First-principles data

| Compound | Symmetry | System | Theory | Remark | Result |
|---|---|---|---|---|---|
| γ-magnesium orthogermanate | - | self-trapped electron | r2SCAN | no self-trapped carrier was found | trapping energy 0.00 eV |
| HoD3-type terbium trihydride | - | (10-10) surface plane, outermost layer H, subsurface TbH2 | r2SCAN | - | outer atoms move out from slab middle (H) -0.26 Å |
| SrIr | Cmcm | (001) surface, ending in SrIr over SrIr | r2SCAN | - | outer atoms move out from slab middle (Sr) 0.12 Å; outer atoms move out from slab middle (Ir) -0.08 Å |
| MnFeCuGe2 | Pmma | (001) surface plane, outermost layer a half layer of Cu, subsurface Fe | r2SCAN | - | surface energy 1.41 J/m2 |
| C5H9Cl5MoNO2 | P2_1 | (001) surface plane, outermost layer Cl (out of HCl), subsurface H (out of HCl) and C | r²SCAN+rVV10 | - | outer atoms move out from slab middle (Cl) -0.02 Å |
| strontium orthostannate | Cmce | lithium substituting for strontium (Li_Sr) | r²SCAN with HSE06 band edges | - | transition level above valence band (0/-1) 1.17 eV; transition level below conduction band (0/-1) 3.44 eV |
| Cu2CdGeSe3S | Cm | (010) surface plane, outermost layer a half layer of CuSe, subsurface CdGeSeS, from the bulk band edges | r2SCAN | - | electron affinity 5.18 eV |
| InGaAs2 | - | Br migration by the interstitial mechanism, ordered zinc-blende, charge -1 | RPA+ on HSE06's orbitals | The program warned of gap_may_close; not checked against measurements | migration barrier (within the (0 0 1) plane) 1.00 eV |